P_Si–H complex near the Si(001)/SiO₂ interface, 3.7 Å into the Si from interface 1
functional: DFT-HSE06
remark: one site in one model; this method missed its lab check
trap energy ET − EV for the +2/0 transition, referenced to the Si valence band: 0.21 eV